Calculated properties

Formula & Case & Theory & Result \\
\hline
cerium-doped HfO$_2$ in the polar Pca2_1 phase, Ce on 12.5% of cation sites & lattice-matched to the polar phase's (111) plane under +2% biaxial strain, own minimum-energy orientation, cation disorder from a single Hf$_{28}$Ce$_4$O$_{64}$ SQS & r2SCAN+rVV10 & effective coordination of Ce atoms 6.7; average first-shell bond length of Ce 2.280 Å; effective coordination of Hf atoms 6.6; average first-shell bond length of Hf 2.144 Å; effective coordination of O atoms 3.3; average first-shell bond length of O 2.156 Å \\
antipolar o-Hf$_{0.5}$Zr$_{0.5}$O$_2$ (Pbca) with Ce substituted at 12.5% of the cation sites & lattice-matched to the polar phase's (111) plane under -2% biaxial strain, own minimum-energy orientation, cation disorder from a single Hf$_{14}$Zr$_{14}$Ce$_4$O$_{64}$ SQS & r2SCAN+rVV10 & effective coordination of Ce atoms 6.8; average first-shell bond length of Ce 2.256 Å; effective coordination of Hf atoms 6.8; average first-shell bond length of Hf 2.127 Å; effective coordination of Zr atoms 6.8; average first-shell bond length of Zr 2.140 Å \\